We ran r2SCAN+rVV10 on C10H8N12O2Zn2 (space group C2/c) and found that its hole eff. mass (5° from [101]) is 1.7 m_e, its mh* along b is 10 m_e and its hole eff. mass (3° from [10−1]) is 18 m_e.

We ran r2SCAN+rVV10 on PtS4V (space group P1) and found that its K0 is 43 GPa.

We ran r2SCAN+U on Ruddlesden-Popper MnO4Sr2 and found that its largest sphere-integrated spin magnetic moment is 2.55 μB. In experiments on it, the ordered moment is 2.42 μB (K2NiF4 type, for Mn, along c, neutron diffraction).

We ran DFT-r2SCAN on Hg2Yb (space group P6/mmm) and found that its ρλ along the worst axis is 16.5 ×10⁻¹⁶ Ω m².